DFT results

crystal; case; method; remark; energy of reaction from the separated gas molecule and glass, negative when energetically favored [eV]
GeSe with an amorphous structure; reaction Ge-Ge + NH3 → Ge-NH2 + H-Ge of one molecule with one Ge-Ge bond, at one 2.5 Å bond picked for a low transition state and for a low product, with the attacked Ge bonded to 3 Se and 1 Ge, and the leaving Ge to 4 Ge at angles of 82°, 107° and 112° to the bond; r2SCAN+rVV10; "this method missed its lab check on reaction energies; a learned potential made the glass"; 0.38